r2SCAN predicts that Be on Si's site at the C core of the Lomer edge dislocation in SiC (#216) (Burgers vector 1/2⟨110⟩, line along ⟨110⟩, glide plane (001), core structure: 5/7 ring, one defect per 12.3 Å of line) (remark: not checked against measurements; the crystal between the cell's cores is strongly sheared) has a core-site defect level (0/-2) above bulk Ev of 0.94 eV, a charge transition level ε(0/-1) in the bulk, relative to the VBM of 0.18 eV and a charge transition level ε(-1/-2) in the bulk, relative to the VBM of 0.92 eV.